With HSE06 hybrid DFT, we obtain for Mn₂Ru₅RhGa₄ [Cm] (biaxially strained by +1% in the (010) plane) (remark: not the ground state) a calculated electronic band gap of 0.0 eV.